TiTaRu2(110) [P4/mmm], 4.3 Å film by PET-MAD-S 1.6 (machine-learned potential) -> specific surface energy 2.4 J m-2
Sc5AlN6 [C2/m], (100) surface, 13.2 Å film by DFT-PBEsol -> specific surface energy 1.2 J m-2
In(10-10) [P6_3/mmc], 14.5 Å film by PBE+D3 -> specific surface energy 0.5 J m-2; vs experiment: In (I4/mmm): mean surface energy 0.63 J/m² (generally measured just below melting point)
ordered W0.25Mo0.75(010) [Immm], 6.7 Å film by EAM (force field) -> specific surface energy 2.3 J m-2
AuInTe2(11-20) [P3m1], 4.5 Å film by DFT (LDA) (remark: doubtful: it includes the strain energy of another functional's geometry) -> specific surface energy 0.3 J m-2
TiN(110), 13.4 Å film by MACE-MPA-0 (machine-learned potential) -> specific surface energy 2.6 J m-2
NaTiAsCl(11-20) [R3m], 3.5 Å film by DFT (LDA) -> specific surface energy 0.5 J m-2
NiCuSi(110) [F-43m], 5.7 Å film by PET-OMat-S (machine-learned potential) -> specific surface energy 1.4 J m-2
YNi2B2C(100) [I4/mmm], 3.5 Å film by DFT-PBE (remark: doubtful: it includes the strain energy of another functional's geometry) -> specific surface energy 2.1 J m-2
WCoB [Pnma], (001) surface, 9.8 Å film by DFT-PBE (remark: doubtful: it includes the strain energy of another functional's geometry) -> specific surface energy 4.0 J m-2
HfTi2(110) [C2/m], 5.7 Å film by DFT (LDA) -> specific surface energy 2.1 J m-2
Ba2BiSb2(001) [Immm], 5.0 Å film by DFT-PBEsol -> specific surface energy 0.7 J m-2